Computed values

La3Pb7 (space group Cmmm), (010) surface, 13.0 Å film
functional: DFT (LDA)
surface energy per unit area: 0.79 J/m²

SnTiHf4SiGeO16 (space group #47)
functional: DFT (r2SCAN)
electron effective mass: 1.63 m₀

ordered Cs0.5Rb0.5NiCl3 (space group #187), neutral Cl vacancy defect (site 2 of 2), 30-atom simulation cell
functional: DFT-PBEsol
cell spin magnetic moment: 11 μB
maximum local spin moment: 1.430 μB

AlLiC2O6 (space group #148), N on the O site, 1 out of 24
functional: HSE06@PBE
remark: doubtful
computed largest gap near EF: 3.374 eV